Simulation summary

r2SCAN predicts that Pt₄CuZn₃ (I4/mmm) has an atomic volume of 14.0 Å³ per atom. rVV10 gives SnWSSe₃ (Pm) an atomic volume of 24.6 Å³ per atom.